compound & space group & case & theory & remark & result \\
\hline
2H-AlN & - & calcium substitutional on aluminum paired with a magnesium substitutional on aluminum, charge 0, spin 1, about Cs symmetry, nucleus: N with 3 Al at 1.92 to 1.94 Å and 1 Ca at 2.22 Å, with the most spin & DD-PBE0 on HSE06 geometries & the ground state is unsure & isotropic ¹⁴N hyperfine coupling a 11.6 MHz; axial ¹⁴N hyperfine coupling b (A∥ = a + 2b) 17.7 MHz; quadrupole coupling eQVzz/h of ¹⁴N 5.06 MHz; net spin on the atom (in its Voronoi cell) 0.745 electrons \\
wurtzite GaN & P63mc & B on Ga's site next to F on N's site, charge +1, spin 1/2, about C1 symmetry, nucleus: N with 4 Ga at 1.93 to 1.96 Å, 1.96 Å from the atom with the most spin & PBEsol on HSE06 geometries & this charge is never the stable one & isotropic ¹⁴N hyperfine coupling a 35.9 MHz; axial ¹⁴N hyperfine coupling b (A∥ = a + 2b) 2.67 MHz; quadrupole coupling eQVzz/h of ¹⁴N 0.45 MHz; net spin on the atom (in its Voronoi cell) 0.067 electrons \\
c-BN & - & carbon substitutional on boron paired with a carbon substitutional on boron, charge +1, spin 1/2, about Cs symmetry, nucleus: N with 1 C at 1.45 Å and 3 B at 1.57 to 1.60 Å, 1.45 Å from the atom with the most spin & r2SCAN on HSE06 geometries & in a test radical the isotropic part was over 25% off the all-electron value & isotropic ¹⁴N hyperfine coupling a -4.31 MHz; axial ¹⁴N hyperfine coupling b (A∥ = a + 2b) 1.28 MHz \\